Calculated properties

| Compound | Space group | Case | Theory | Remark | Density of states within about 0.2 eV of the Fermi level [states/eV per atom] |
|---|---|---|---|---|---|
| MoSe4Ti | P-6m2 | +2% strain along [0001], no Poisson relaxation | PBE+rVV10L | doubtful | 0.229 |